[HSE06 hybrid DFT] B19 VPt in Pmma, under uniaxial strain of +0.8% in the [010] direction: calculated VBM–CBM gap = 0.0 eV